Simulation summary

Within HSE06 (relaxed in HSE06), one H2O inserted into the amorphous In2O3 network as either an intact molecule or a pair of hydroxyls (at a site beside a void where it rests at charge 0 as two hydroxyls, with O bonded to In at 2.14 Å, In at 2.20 Å, and O bonded to In at 2.15 Å, In at 2.22 Å, In at 2.23 Å, Fermi level at the conduction band minimum, against water vapour) (remark: a learned potential made the glass; not checked against measurements, and a related check on crystals missed; without dispersion; one site in one model) is found to have a formation energy (charge 0) of -1.20 eV.